Calculated properties

According to ωB97M-V//PBE0-D3(BJ), the gas-phase reaction HiPr-amd → CH3CH(CH3)NHC(CH3)NH + CH3CHCH2 (HiPr-amd: N,N'-diisopropylacetamidine) (remark: not checked against measurements) has a reaction enthalpy ΔrH at T = 298 K of 72.6 kJ/mol.
According to CCSD(T)//PBE0-D3(BJ), the gas-phase reaction GaH2(iPr) → GaH3 + propene (remark: not checked against measurements) has a reaction enthalpy ΔHr at T = 298 K of 93.3 kJ/mol.